Computed values

1. Cd₂ZnSSe₂ [Pm], neutral Zn vacancy (V_Zn) (next to 2 S and 2 Se), 48 atoms/cell: HSE06 calculated maximum gap around the Fermi energy 1.782 eV, calculated occupied-unoccupied gap 0.000 eV
2. CaLa6Te8 [I4/mmm], neutral Te vacancy (5-fold site), 30-atom cell, from the pure elements: r²SCAN+SOC (remark: doubtful: it includes the strain energy of another functional's geometry) formation energy E_f 4.6 eV
3. La₂GaN₃ (lanthanum gallium nitride) [C2/c], (001) surface plane, 17.8 Å thick: HISS valence band maximum below the vacuum level 4.7 eV
4. Rh-Co compound Rh₃Co₇ [P6̄m2], Ni-on-Rh substitution (Ni_Rh) (site 1 of 2), doped with 16.7% nickel: optB88-vdW density of states N(E) averaged over approximately EF ± 0.4 eV 1.207 states/eV per atom, spin polarization near EF -19.56 %, total spin magnetic moment of the cell 26.47 μB, largest local magnetic moment (spin contribution) 1.705 μB
5. Pd-Au-Ag compound Pd₅Au₄Ag₂ [P1̄], (100) surface plane, 9.5 Å thick: HSE06 (remark: doubtful: it includes the strain energy of another functional's geometry) γ_surf 1.4 J/m2
6. Ta₄SiSe₈ (001) surface [F4̄3m], 10.3 Å thick: HSE06 calculated Eg (direct) 0.838 eV
7. Ti₈N₄O [P4̄m2], P-on-N substitution (P_N) (site 2 of 3), substitution level 1/8: PBEsol energy of substitution 3.7 eV
8. nickel(II) telluride [R3m], nanosheet, 3L: LDA density of states N(E) averaged over approximately EF ± 0.2 eV 0.747 states/eV per atom
9. stannite Cu₂MnGeSe₄, Co-on-Cu substitution (Co_Cu), substitution level 1/8: r²SCAN density of states N(E) averaged over approximately EF ± 0.4 eV 0.214 states/eV per atom, spin polarization near EF -50.32 %, total spin magnetic moment of the cell 21.96 μB, largest local magnetic moment (spin contribution) 4.246 μB
10. Pd-Al compound PdAl₂ [Fm3̄m], Pb-on-Al substitution (Pb_Al), doped with 12.5% lead: PBEsol (remark: doubtful) density of states N(E) averaged over approximately EF ± 0.4 eV 0.386 states/eV per atom
11. Fe-Ir-Ni compound FeIr₂Ni₈ [C2/m], (110) surface plane, 10.3 Å thick: PBEsol (remark: doubtful) magnetic moment per atom 0.7 μB/atom
12. Sc-Au-Zn compound ScAu₂Zn [Fm3̄m], Y-on-Sc substitution (Y_Sc), substitution level 1/8: SG4 energy of substitution 0.1 eV
13. copper metasilicate [Pmma]: HSE06+D3(BJ) (remark: not the ground state) calculated occupied-unoccupied gap 3.823 eV, largest local magnetic moment (spin contribution) 0.777 μB
14. germanium dioxide (100) surface [Pnma], 7.2 Å thick: PBEsol γ_surf 1.1 J/m2
15. MgZrGe₂O₇ [C2], neutral O self-interstitial (Oᵢ), 33-atom supercell, elemental reference states: PBEsol formation energy E_f 2.3 eV
16. LaZrTe₃ (lanthanum zirconium telluride) [C2/m], W-on-Zr substitution (W_Zr), substitution level 1/6: r²SCAN density of states N(E) averaged over approximately EF ± 0.4 eV 0.386 states/eV per atom